DFT results

Calculations on interstitial C near the nitrided SiO2/4H-SiC(11-20) interface (0.9 Å into the 4H-SiC from interface 2, bonded to 1 O at charge +2, bonded to 1 N + 3 Si at charge -2) with HISS (remark: one site in one model; not converged with the cell's size; its depth differs with its charge; the same calculation in HSE06 missed its lab check) yield a spacing of the (q/q−1) and (q+1/q) charge transition levels, U_eff = ε(q/q−1) − ε(q+1/q), at q = +1 of 0.69 eV.